Computed values

transition-state theory on optB88-vdW//r²SCAN+rVV10 predicts that the reaction MoCp2H2 → MoH(C5H5)2* + H* (MoCp2H2 = bis(cyclopentadienyl)dihydridomolybdenum) at a full inhibitor layer of aniline (bound by aniline → C6H6N* + ½ H2; 2.7 per nm²), less one molecule per cell, on clean W(110) (1.48 nm² supercell, gas pressure 10 Pa) (remark: not checked against measurements; assumes that the H is carried off; from a constrained structure, not a true saddle; other bonds change too; with estimated vibrations) has a log10(net TOF / s⁻¹) at 150 °C, without competing reactions of 4.2, a log10(net TOF / s⁻¹) at 250 °C, without competing reactions of 4.2 and a log10(net TOF / s⁻¹) at 350 °C, without competing reactions of 4.1.
transition-state theory on optB88-vdW//r²SCAN+rVV10 predicts that the reaction [C4H9S]* + HfCl4 → Cl* + [C4H9S]HfCl3 at a full inhibitor layer of butanethiol (bound by BuSH + NH2* → C4H9S* + NH3; 3.4 per nm²), less one molecule per cell, on Si(100)-(2×1), with one NH2 and one H on each dimer, and every NH2 on the same side of the row (1.18 nm² cell, gas at 10 Pa) (remark: not checked against measurements; an unconfirmed saddle; the separated products may be too high; with estimated vibrations) has a log10(net TOF / s⁻¹) at 150 °C, without competing reactions of -6.6, a log10(net TOF / s⁻¹) at 250 °C, without competing reactions of -1.6 and a log10(net TOF / s⁻¹) at 350 °C, without competing reactions of -0.1.
transition-state theory on optB88-vdW//r²SCAN+rVV10 gives the reaction MoF6 → MoF4* + F* + F* at a full inhibitor layer of trimethoxy(propyl)silane (bound by Si(nPr)(OMe)3 → SiC5H13O2* + CH2O* + ½ H2; 2.0 per nm²) on clean Mo(110) (1.54 nm² supercell, gas pressure 10 Pa) (remark: not checked against measurements; from a constrained structure, not a true saddle; the adsorbed precursor is ionized, so this holds only at about one per cell; the inhibitors move aside, over an unknown barrier; the rate leaves out the wait in a deeper state, so may be far too fast; the top may be a constrained point on the way into the layer; with estimated vibrations) a log10(net TOF / s⁻¹) at 250 °C, without competing reactions of 4.2, a log10(net TOF / s⁻¹) at 400 °C, without competing reactions of 4.1 and a log10(net TOF / s⁻¹) at 550 °C, without competing reactions of 4.1.
transition-state theory on r²SCAN+rVV10 predicts that the reaction Ru(EtCp)2 → C14H17Ru* + H* (by C-H scission; Ru(EtCp)2 = bis(ethylcyclopentadienyl)ruthenium) at a full inhibitor layer of 1-octanethiol (bound by OctSH → C8H17S* + ½ H2; 5.7 per nm²), less one molecule per cell, on clean Ru(0001) (1.57 nm² supercell, gas pressure 10 Pa) (remark: not checked against measurements; an unconfirmed saddle; assumes that the H is carried off; the reference layer relaxed to a lower form; with estimated vibrations) has a log10(net TOF / s⁻¹) at 150 °C, without competing reactions of -12.0, a log10(net TOF / s⁻¹) at 250 °C, without competing reactions of -10.0 and a log10(net TOF / s⁻¹) at 350 °C, without competing reactions of -8.6.
transition-state theory on r²SCAN+rVV10 gives the reaction Hf(NMe2)4 → C8H23HfN4* + H* (by C-H scission; Hf(NMe2)4 = tetrakis(dimethylamido)hafnium) at a full inhibitor layer of aniline (bound by aniline → C6H6N* + ½ H2; 3.7 per nm²) on bare Cu(110) (1.08 nm² cell, gas at 10 Pa) (remark: not checked against measurements; assumes that the H is carried off; with estimated vibrations) a log10(net TOF / s⁻¹) at 150 °C, without competing reactions of -10.9, a log10(net TOF / s⁻¹) at 250 °C, without competing reactions of -9.9 and a log10(net TOF / s⁻¹) at 350 °C, without competing reactions of -9.1.
transition-state theory on ωB97M-V//r²SCAN+rVV10 gives the reaction O-[C3H9Si]* + Al(iBu)3 → O-Al(iBu)2* + [C3H9Si]iBu (Al(iBu)3 = triisobutylaluminium) at a full inhibitor layer of (dimethylamino)trimethylsilane (bound by SiMe3(NMe2) + H* → SiC3H9* + C2H7N; 0.7 per nm²) on model SiOCH: methylated a-SiO$_{2}$, 2.8 Si-CH$_{3}$ nm⁻², 1.4 OH nm⁻² (1.45 nm² supercell, gas pressure 10 Pa) (remark: not checked against measurements; one patch of a glass that a learned potential made; the slab may have a lower form; with estimated vibrations) a log10(net TOF / s⁻¹) at 150 °C, without competing reactions of -14.7, a log10(net TOF / s⁻¹) at 250 °C, without competing reactions of -12.6 and a log10(net TOF / s⁻¹) at 350 °C, without competing reactions of -11.2.
transition-state theory on rev-vdW-DF2//r²SCAN+rVV10 predicts that the reaction O-[C2H6ClSi]* + HfCl4 → O-HfCl3* + [C2H6ClSi]Cl at a full inhibitor layer of dichlorodimethylsilane (bound by SiMe2Cl2 + H* → SiC2H6Cl* + HCl; 3.3 per nm²), less one molecule per cell, on amorphous HfO2 with 6.7 OH per nm² (1.19 nm² cell, gas at 10 Pa) (remark: not checked against measurements; an unconfirmed saddle; one patch of a glass that a learned potential made; other bonds change too; with estimated vibrations) has a log10(net TOF / s⁻¹) at 150 °C, without competing reactions of -11.0, a log10(net TOF / s⁻¹) at 250 °C, without competing reactions of -9.0 and a log10(net TOF / s⁻¹) at 350 °C, without competing reactions of -7.7.
transition-state theory on optB88-vdW//r²SCAN+rVV10 gives the reaction WCl4* + H2 → WHCl3* + HCl on Cu2O(100) with 5.6 bridging OH per nm² (a model of copper's native oxide), carrying the product of O-H* + WCl5 → O-WCl4* + HCl (1.43 nm² cell, gas at 10 Pa) (remark: not checked against measurements) a log10(net TOF / s⁻¹) at 150 °C, without competing reactions of -11.7, a log10(net TOF / s⁻¹) at 250 °C, without competing reactions of -8.7, a log10(net TOF / s⁻¹) at 350 °C, without competing reactions of -6.7 and a log10(net TOF / s⁻¹) at 450 °C, without competing reactions of -5.2.